Simulation summary

alpha-CeIr2Si2 by r²SCAN => optical absorption per unit volume of a small spherical particle in water between 400 and 700 nm 15 μm²/μm³, optical absorption per unit volume of a small spherical particle in water between 700 and 1350 nm 4.5 μm²/μm³
tetragonal LaIrSn3 [I4mm, #107] by r²SCAN => optical absorption per unit volume of a small spherical particle in water between 400 and 700 nm 13 μm²/μm³, optical absorption per unit volume of a small spherical particle in water between 700 and 1350 nm 4.0 μm²/μm³
Sc4GaTeSe2 [P2/m] by r²SCAN => optical absorption per unit volume of a small spherical particle in water between 400 and 700 nm 22 μm²/μm³, optical absorption per unit volume of a small spherical particle in water between 700 and 1350 nm 8.7 μm²/μm³
rhombohedral Ba2PtZn6Al [R-3m, #166] by r²SCAN => optical absorption per unit volume of a small spherical particle in water between 400 and 700 nm 20 μm²/μm³, optical absorption per unit volume of a small spherical particle in water between 700 and 1350 nm 5.0 μm²/μm³